Simulation summary

Task: estimate the MACE-MPA-0 (machine-learned potential) result for RhNiAl2 (#123).
Answer: VRH shear modulus G 86.65 GPa, isotropic Young's modulus in the Voigt–Reuss–Hill (VRH) scheme 224.3 GPa, elastic modulus C11 263.7 GPa, elastic modulus C12 142.9 GPa, elastic modulus C13 140.0 GPa and elastic modulus C33 265.2 GPa

Task: estimate the DFT-PBEsol result for TiWAlC (#186).
Answer: lowest ω_opt(Γ) (< 0 if imaginary) 70.73 cm^-1, phonon resistivity ρph perpendicular to c at T = 300 K 16.37 uOhm cm, c-axis electron-phonon resistivity at 300 K 68.92 uOhm cm, λ 0.320 and electronic mean free path ℓ at 300 K 7.496 nm